We ran r²SCAN-D4//PBE0-D3(BJ) on the gas-phase reaction OsO → Os + O (remark: not checked against measurements; spin-orbit coupling is treated only roughly; a ground state's spin is unsure) and found that its bond dissociation energy at 298 K (as an enthalpy) is 546.9 kJ mol⁻¹. We ran PBE0-D3(BJ) on the gas-phase reaction In(SiH3)Cl2 → In(SiH3)Cl + Cl (remark: not checked against measurements) and found that its bond dissociation energy at 298 K (as an enthalpy) is 375.9 kJ mol⁻¹ and its reaction entropy at 298 K and 1 bar is 147 J/(mol K). We ran r²SCAN-D4//PBE0-D3(BJ) on the gas-phase reaction La(allyl)3 → La(allyl)2 + allyl (remark: not checked against measurements) and found that its bond dissociation energy at 298 K (as an enthalpy) is 267.5 kJ mol⁻¹. When the gas-phase reaction SiCpMe3 → SiMe3 + Cp is calculated with ωB97M(2)//PBE0-D3(BJ) (remark: not checked against measurements), the bond dissociation energy at 298 K (as an enthalpy) is 326.8 kJ mol⁻¹. We ran CCSD(T)//PBE0-D3(BJ) on the gas-phase reaction Ru(CO)4(py) → Ru(CO)3(py) + CO (py: pyridine) and found that its bond dissociation energy at 298 K (as an enthalpy) is 102.2 kJ mol⁻¹. We ran ωB97M-V//PBE0-D3(BJ) on the gas-phase reaction ZrH4 → ZrH3 + H (remark: not checked against measurements) and found that its bond dissociation energy at 298 K (as an enthalpy) is 304.5 kJ mol⁻¹, its Gibbs free energy of reaction at 298 K and 1 bar is 267 kJ mol⁻¹, its Gibbs free energy of reaction at 500 K and 1 bar is 241 kJ mol⁻¹ and its Gibbs free energy of reaction at 700 K and 1 bar is 214 kJ mol⁻¹. When the gas-phase reaction NbF5(OH2) → NbF5 + H2O is calculated with r²SCAN-D4//PBE0-D3(BJ) (remark: not checked against measurements), the bond dissociation energy at 298 K (as an enthalpy) is 78.2 kJ mol⁻¹. When the gas-phase reaction NbCl4(NiPr2) → NbCl4 + NiPr2 is calculated with PBE0-D3(BJ) (remark: not checked against measurements), the bond dissociation energy at 298 K (as an enthalpy) is 239.8 kJ mol⁻¹ and the reaction entropy at 298 K and 1 bar is 207 J/(mol K). When the gas-phase reaction Zr(OH)2 → Zr(OH) + OH is calculated with PBE0-D3(BJ) (remark: not checked against measurements; a ground state's spin is unsure), the bond dissociation energy at 298 K (as an enthalpy) is 531.2 kJ mol⁻¹ and the reaction entropy at 298 K and 1 bar is 139 J/(mol K). We ran CCSD(T)//PBE0-D3(BJ) on the gas-phase reaction Bi(iPr)3 → Bi(iPr)2 + iPr (remark: not checked against measurements) and found that its bond dissociation energy at 298 K (as an enthalpy) is 193.1 kJ mol⁻¹. We ran r²SCAN-D4//PBE0-D3(BJ) on the gas-phase reaction Lu(OEt)3 → Lu(OEt)2 + OEt (remark: not checked against measurements) and found that its bond dissociation energy at 298 K (as an enthalpy) is 419.5 kJ mol⁻¹. When the gas-phase reaction V(nPr)Cl3 → VCl3 + nPr is calculated with PBE0-D3(BJ), the bond dissociation energy at 298 K (as an enthalpy) is 163.2 kJ mol⁻¹ and the reaction entropy at 298 K and 1 bar is 191 J/(mol K). We ran r²SCAN-D4//PBE0-D3(BJ) on the gas-phase reaction SiF(OMe)3 → Si(OMe)3 + F and found that its bond dissociation energy at 298 K (as an enthalpy) is 666.8 kJ mol⁻¹. When the gas-phase reaction RuBr4 → RuBr3 + Br is calculated with CCSD(T)//PBE0-D3(BJ) (remark: not checked against measurements; the program warned about an electronic state), the bond dissociation energy at 298 K (as an enthalpy) is 212.9 kJ mol⁻¹. When the gas-phase reaction BiH2Me → BiH2 + Me is calculated with PBE0-D3(BJ) (remark: not checked against measurements), the bond dissociation energy at 298 K (as an enthalpy) is 202.2 kJ mol⁻¹ and the reaction entropy at 298 K and 1 bar is 143 J/(mol K). We ran CCSD(T)//PBE0-D3(BJ) on the gas-phase reaction Ni(CO)3(thf) → Ni(CO)2(thf) + CO (thf: tetrahydrofuran) and found that its bond dissociation energy at 298 K (as an enthalpy) is 114.2 kJ mol⁻¹.